Formula  Space group  Case  Theory  Remark  Result
C15 LuRh2  Fd-3m  r2SCAN structure  LAK + Boltzmann transport with a constant mean free path  the same calculation in r2SCAN missed its lab check  initial slope dρ_H/dB of the ordinary Hall resistivity at 295 K (negative if electron-like) 1.56 ×10⁻¹⁰ m³/C
polar o-Hf0.5Zr0.5O2 with 3.12% of the cations replaced by C  -  zero stress, single Zr16Hf15CO64 SQS, single domain, axis 1 ∥ long axis, axis 3 ∥ P (fluorite reference)  hybrid DFT (HSE06)  not checked against measurements  C44 85 GPa; C55 79 GPa; C66 116 GPa
SnCl⁺ + Cl dissociation pathway of isolated SnCl2⁺  -  -  ωB97M-V//ωB97X-D3(BJ)  not checked against measurements  energy change on dissociation at 0 K 1.13 eV
Co3B  Pnma  -  r²SCAN+rVV10//rev-vdW-DF2  not checked against measurements  enthalpy of formation at 298 K (harmonic approximation) -0.144 eV per atom
gas-phase dissociative ionization e⁻ + SiMe2(NMe2)2 → SiMe(NMe2)2⁺ + CH3 + 2 e⁻  -  -  r²SCAN-D4//ωB97X-D3(BJ)  not checked against measurements  thermochemical onset at 0 K 8.80 eV
a shorted capacitor of wurtzite Al0.67Sc0.33N (0001) between Ru-ended RuAl(001) electrodes  -  8 cation planes thick, ordered alloy with zigzag chains of the rarer cation, CsCl-type RuAl strained to fit the film, abrupt single-domain model, at the interface that the polarization points away from  r²SCAN+rVV10  not checked against measurements; the electrode is strained by up to 5.5%  out-of-plane separation Δz between the film's outermost cations and the electrode's terminating plane 2.38 Å; interface-plane rumpling on the electrode side 0.22 Å; areal Bader charge density of the nearer half of the electrode 1.69 e/nm²; average Bader charge of the film's outermost N atoms -1.91 e; Δz_max of the film's N beyond its outermost cations 0.70 Å
β-Si3N4  P63/m  Au on Si's site, charge +1, spin 1, about C1 symmetry, nucleus: N with 2 Si at 1.76 to 1.77 Å and 1 Au at 1.94 Å, with the most spin  PBEsol on HSE06 geometries  -  ¹⁴N isotropic hyperfine coupling constant 11.4 MHz; dipolar hyperfine coupling T of ¹⁴N (A∥ = A_iso + 2T) 9.10 MHz; net spin within the atom's Voronoi cell 0.399 electrons
a-In-Zn-O (cation ratio In:Zn = 1:3)  -  H atom (neighbours Zn at 1.89 Å (which has 5 O), Zn at 2.18 Å (4 O); nearest O at 2.19 and 2.48 Å) with the most spin in its sphere at interstitial H (charge 0; as H on metal; nearest metals Zn at 1.9 Å, Zn at 2.2 Å, Zn at 2.7 Å, Zn at 2.7 Å and Zn at 2.9 Å)  HSE06 on r²SCAN geometries  a learned potential made the glass; this form is never the stable one in HSE06  s-orbital spin population in the atom's PAW sphere 0.294 electrons